Calculated properties

According to Boltzmann equation in r²SCAN+U, NiGeO₂ (space group P1, #1) has a share of the lattice thermal conductivity that is tunnelling between modes at 300 K by the Boltzmann equation in r2SCAN+U of 13.00 % and a mean width of the phonons, as a share of their frequency, at 300 K by the Boltzmann equation in r2SCAN+U of 5.10 %.

According to r2SCAN meta-GGA, Pd4Cu5Sb (space group P-1) has a density of 10.37 g/cm³, an energy above competing phases of 44 meV/atom, a cohesive energy of 4.02 eV/atom and a states at Fermi level of 0.28 per eV per atom.

According to r2SCAN meta-GGA, the (001) surface of Ca3WO6 (space group P21/c) has a surface energy of 1.1 J/m².

According to r²SCAN+rVV10, for the best-conducting or the mean polarisation, Ta₂Ge (space group I4/mcm, #140) (remark: above a zero of ε1 at 1.42 eV that is too damped to count) has an energy of the lowest plasmon for the best-conducting or the mean polarisation of 20.72 eV.